Simulation summary

a-InGaZnO4 at a low density of 4.75 g/cm³, O atom (bonded to 1 In, 1 Ga and 1 Zn; 3.68 Å from the defect) at interstitial H (charge -1; as H on metal; nearest metals Zn at 1.7 Å, In at 2.2 Å, In at 2.2 Å, Ga at 2.9 Å and In at 3.3 Å) by HSE06 on r²SCAN geometries (remark: such values missed their lab check; a learned potential made the glass; usually not the lowest form at this charge; includes a lasting rearrangement of the glass) -> quadrupole coupling C_Q of ¹⁷O 5.96 MHz
Te(tBu)2 adsorbed on α-cristobalite SiO2(101) with 4.9 single silanols per nm², coverage 0.61 per nm², intact by RPBE-D3//r²SCAN+rVV10 (remark: the same calculation in r2SCAN+rVV10 missed its lab check) -> adsorption energy (negative if bound) -0.78 eV